{"compound": "Mn6IrPt", "space_group": "P-6m2", "system": "under +1% of biaxial strain in the (0001) plane", "method": "r²SCAN", "density of states within about 0.4 eV of the Fermi level [states/eV per atom]": 0.825}
{"compound": "ordered W0.5Mo0.5Te2", "space_group": "C2/m, #12", "method": "HSE06@PBE", "computed smallest direct gap [eV]": 1.417}
{"compound": "CrSi2", "space_group": "I4/mmm", "system": "(110) surface, 13.1 Å film", "method": "r²SCAN", "remark": "doubtful", "density of states within about 0.2 eV of the Fermi level [states/eV per atom]": 0.471}
{"compound": "Ga2InP3", "space_group": "I-4m2, #119", "system": "neutral vacant In site (Va_In), 30-atom cell", "method": "r²SCAN+D3(BJ)", "net spin moment of the cell [μB]": 1.074, "largest spin moment on one atom [μB]": 0.117}
{"compound": "NiSi2", "space_group": "Fm-3m, #225", "system": "(111) face, 12.4 Å film", "method": "PBEsol", "surface energy [J/m²]": 1.20}
{"compound": "VMnN2", "space_group": "R-3m, #166", "system": "(11-20) face, 7.2 Å film", "method": "PBE", "work function [eV]": 4.14}
{"compound": "Li2F", "space_group": "P-3m1", "system": "(11-20) surface, 7.2 Å film", "method": "PBEsol", "surface energy [J/m²]": 0.62}
{"compound": "ordered Ga0.5Al0.5Sb", "space_group": "P-4m2, #115", "method": "PBE", "volume [Å³ per atom]": 30.0}
{"compound": "FeMn2Ge", "space_group": "Ama2, #40", "system": "(100) face, 8.2 Å film", "method": "PBEsol", "density of states within about 0.2 eV of the Fermi level [states/eV per atom]": 1.086, "spin polarisation near the Fermi level [%]": 4.36, "largest spin moment on one atom [μB]": 2.547}
{"compound": "GeSb2Se4", "space_group": "R3m, #160", "method": "HSE06", "computed band gap [eV]": 0.34}
{"compound": "Sn2S3Se", "space_group": "Cm", "system": "sheet, 2 layers", "method": "PBE+D3", "hole mass (harmonic mean over directions) [m_e]": 0.455}
{"compound": "VScAs2Br2", "space_group": "Pm, #6", "method": "MACE-MPA-0+D3(BJ) (machine-learned potential)", "volume [Å³ per atom]": 23.5}
{"compound": "Ac", "space_group": "Fm-3m", "method": "PBEsol", "volume [Å³ per atom]": 42.3}
{"compound": "ordered AgBr0.5I0.5", "space_group": "C2/m, #12", "system": "(100) face, 12.8 Å film", "method": "PBE", "remark": "doubtful: the cells may differ in a second way, such as a distortion that only some of them made, so their differences needn't come from the stated change", "surface energy [J/m²]": 0.00}
{"compound": "Ir3Hf", "system": "(111)-oriented film, about 9 Å thick, with Zr for the outermost Hf", "method": "LDA", "work function [eV]": 5.09}
{"compound": "GaLiCs2H6", "space_group": "P-3m1, #164", "method": "PBEsol", "elastic constant C44 [GPa]": 11.02, "highest zone-centre vibration of the computed cell [cm⁻¹]": 1402, "Poisson's ratio (Hill average)": 0.211, "longitudinal speed of sound in a polycrystal [km/s]": 3.260, "transverse speed of sound in a polycrystal [km/s]": 1.972, "elastic Debye temperature [K]": 261.3}